DFT results

With PET-OMAD-S (machine-learned potential), we obtain for AuCu in Pmmn a VRH shear modulus G of 30.53 GPa, an E_VRH of 85.94 GPa, a Poisson's ratio (Voigt–Reuss–Hill average) of 0.408, a polycrystalline longitudinal sound velocity of 3.597 km s⁻¹, an aggregate shear-wave velocity VS of 1.421 km s⁻¹ and a Debye temperature (elastic) of 197.5 K. In experiments on AuCu (fcc, Fm-3m), the Young's modulus is 102.97 GPa (polycrystal).
Calculations on Ag2CdSnS2Se2 in C2 with PBEsol yield a VRH shear modulus G of 14.52 GPa, an E_VRH of 40.15 GPa, a Poisson's ratio (Voigt–Reuss–Hill average) of 0.382, a polycrystalline longitudinal sound velocity of 3.729 km s⁻¹, an aggregate shear-wave velocity VS of 1.629 km s⁻¹ and a Debye temperature (elastic) of 186.4 K.
With MACE-MPA-0 (machine-learned potential), we obtain for CdGaAsS in R3m a VRH shear modulus G of 20.99 GPa, an E_VRH of 55.84 GPa, an elastic stiffness constant C11 of 89.44 GPa, an elastic stiffness constant C12 of 40.74 GPa, an elastic stiffness constant C13 of 32.37 GPa and an elastic stiffness constant C33 of 102.9 GPa.
Calculations on SnCd3S2Se2 in R3m with PET-MAD-S 1.6 (machine-learned potential) yield a VRH shear modulus G of 28.83 GPa, an E_VRH of 75.51 GPa, an elastic stiffness constant C11 of 102.9 GPa, an elastic stiffness constant C12 of 47.35 GPa, an elastic stiffness constant C13 of 48.05 GPa and an elastic stiffness constant C33 of 102.4 GPa.
Calculations on Cs3InP2 in Ibam with MACE-MPA-0 (machine-learned potential) yield a VRH shear modulus G of 6.92 GPa, an E_VRH of 17.79 GPa, a Poisson's ratio (Voigt–Reuss–Hill average) of 0.286, a polycrystalline longitudinal sound velocity of 2.375 km s⁻¹, an aggregate shear-wave velocity VS of 1.301 km s⁻¹ and a Debye temperature (elastic) of 127.4 K.
With SevenNet-0 (machine-learned potential), we obtain for V3PtN in Pm-3m a VRH shear modulus G of 68.11 GPa, an E_VRH of 186.6 GPa, an elastic stiffness constant C11 of 359.4 GPa, an elastic stiffness constant C12 of 179.5 GPa, an elastic stiffness constant C44 of 56.48 GPa and a Poisson's ratio (Voigt–Reuss–Hill average) of 0.370.
With LDA+SOC, we obtain for SrCaSb in I4/mmm a VRH shear modulus G of 27.02 GPa, an E_VRH of 65.53 GPa, an elastic stiffness constant C11 of 67.70 GPa, an elastic stiffness constant C12 of 22.49 GPa, an elastic stiffness constant C13 of 17.84 GPa and an elastic stiffness constant C33 of 92.59 GPa.
With MACE-MPA-0 (machine-learned potential), we obtain for YLuPdZnO6 in R3 a VRH shear modulus G of 43.93 GPa, an E_VRH of 116.9 GPa, a highest Γ-point phonon frequency of the simulation cell of 560.4 1/cm, a formation energy referenced to the R-3 phases of Y2PdZnO6 and Lu2PdZnO6 of 4.238 meV/atom, a Poisson's ratio (Voigt–Reuss–Hill average) of 0.331 and a polycrystalline longitudinal sound velocity of 4.925 km s⁻¹.
Calculations on Ag2SnGeTe4 in Fmm2 with PET-OMat-S (machine-learned potential) yield a VRH shear modulus G of 9.58 GPa, an E_VRH of 25.74 GPa, a Poisson's ratio (Voigt–Reuss–Hill average) of 0.343, a polycrystalline longitudinal sound velocity of 2.668 km s⁻¹, an aggregate shear-wave velocity VS of 1.304 km s⁻¹ and a Debye temperature (elastic) of 134.9 K.
Calculations on ZrCr2SiC4 in P3m1 with MACE-MPA-0 (machine-learned potential) yield a VRH shear modulus G of 44.11 GPa, an E_VRH of 116.7 GPa, an elastic stiffness constant C11 of 241.7 GPa, an elastic stiffness constant C12 of 127.9 GPa, an elastic stiffness constant C13 of 96.91 GPa and an elastic stiffness constant C33 of 85.91 GPa.
With SevenNet-0+D3(BJ) (machine-learned potential), we obtain for CsKAg2Te2 in P-3m1 a VRH shear modulus G of 11.74 GPa, an E_VRH of 30.15 GPa, an elastic stiffness constant C11 of 60.24 GPa, an elastic stiffness constant C12 of 34.85 GPa, an elastic stiffness constant C13 of 8.47 GPa and an elastic stiffness constant C33 of 23.17 GPa.
With PBEsol, we obtain for Sn8S3Se4Te in R3m a VRH shear modulus G of 31.32 GPa, an E_VRH of 79.27 GPa, an elastic stiffness constant C11 of 97.09 GPa, an elastic stiffness constant C12 of 29.81 GPa, an elastic stiffness constant C13 of 43.89 GPa and an elastic stiffness constant C33 of 78.34 GPa.
With PET-OMat-S (machine-learned potential), we obtain for SrAg2SiTe4 in I222 a VRH shear modulus G of 8.94 GPa, an E_VRH of 23.98 GPa, a Poisson's ratio (Voigt–Reuss–Hill average) of 0.341, a polycrystalline longitudinal sound velocity of 2.590 km s⁻¹, an aggregate shear-wave velocity VS of 1.272 km s⁻¹ and a Debye temperature (elastic) of 134.5 K.
With EAM (force field), we obtain for AgCu in R-3m a VRH shear modulus G of 34.32 GPa, an E_VRH of 93.59 GPa, an elastic stiffness constant C11 of 175.0 GPa, an elastic stiffness constant C12 of 88.95 GPa, an elastic stiffness constant C13 of 80.73 GPa and an elastic stiffness constant C33 of 179.3 GPa.
Calculations on Hf3ZrC in Pm-3m with PBEsol yield a VRH shear modulus G of 65.32 GPa, an E_VRH of 170.7 GPa, an elastic stiffness constant C11 of 233.8 GPa, an elastic stiffness constant C12 of 103.9 GPa, an elastic stiffness constant C44 of 65.58 GPa and a Poisson's ratio (Voigt–Reuss–Hill average) of 0.307.
With PET-OMAD-S (machine-learned potential), we obtain for Sr2LuWO6 in C2/m a VRH shear modulus G of 46.39 GPa, an E_VRH of 124.9 GPa, a Poisson's ratio (Voigt–Reuss–Hill average) of 0.346, a polycrystalline longitudinal sound velocity of 5.052 km s⁻¹, an aggregate shear-wave velocity VS of 2.450 km s⁻¹ and a Debye temperature (elastic) of 343.9 K.